Simulation summary

Q: What does vdW-DF3-opt1 give for niobium copper silicide (Nb2CuSi2) [#71]?
A: The calculated E_gap is 0.0 eV.

Q: What does HSE06@PBE give for the (111) surface plane of cubic Mg2Si (14.6 Å film)?
A: The calculated E_gap is 0.9 eV.
Experimentally, bulk Mg2Si (antifluorite, Fm-3m) has a band gap of 0.77 eV (0 K).

Q: What does HSE06 hybrid DFT give for scandium gallium nitride (ScGaN2) [#166]?
A: The calculated E_gap is 2.6 eV.

Task: estimate the r2SCAN meta-GGA result for Fe5Ag2Pt2Ni intermetallic [#25].
Answer: calculated E_gap 0.0 eV

Q: What does HSE12s give for the (010) surface plane of zirconium cobalt silicide (Zr2CoSi2) [#12] (3.8 Å film)?
A: The calculated E_gap is 0.0 eV.

Task: estimate the DFT (PBEsol) result for the (010) surface plane of Bi2InS4I [#12] (9.8 Å film).
Answer: calculated E_gap 1.4 eV

Q: What does DFT (PBEsol) give for the (110) surface plane of silver palladium tin fluoride (Ag2PdSnF8) [#2] (3.7 Å film)?
A: The calculated E_gap is 1.0 eV.

Q: What does r2SCAN meta-GGA give for the (001) surface plane of molybdenum tin oxide (MoSn2O6) [#136] (14.6 Å film)?
A: The calculated E_gap is 0.0 eV.